First-principles data

Formula & System & Method & Restoring force on C at 49.72 fs [eV/Å] & Restoring force on C at 64.64 fs [eV/Å] \\
\hline
clean (100) surface of TiC & recoil ejection of C from the surface, single trajectory, topmost C bonded to 5 Ti atoms of the slab and given 9.722 eV of kinetic energy along the outward normal, 0.75 nm² supercell, T = 0 K & r2SCAN molecular dynamics & 0.63 & 0.29 \\